First-principles data

| Compound | System | Method | Remark | Infrared intensity I⊥ (per cell, field perpendicular to the surface plane) [km/mol] |
|---|---|---|---|---|
| α-cristobalite SiO2(101) with 4.9 single silanols per nm² | band of the bend of OH bonded to In (mixed with the torsion of OH bonded to Si; the lower in wavenumber of 2 such; one mode per cell) at the reacting site after the step In-O-H* + HfCl4 → In-O-HfCl3* + HCl (earlier: InMe3 binds at O-H and loses Me as CH4, then H2O replaces the grafted group's Me with OH, releasing CH4 (twice)), 1.6 nm² cell | r2SCAN+rVV10 | not checked against measurements; the product may have lower forms | 2.0 |